[r²SCAN, for its lowest face] LiTa6C6F2 (space group #115): surface formation energy per unit area = 0.60 J/m2, WF = 3.63 eV